Calculated properties

formula; space group; method; E_f [eV per atom]
GaIn2B2P4N; Imm2; PET-MAD-S 1.6 (machine-learned potential); -0.1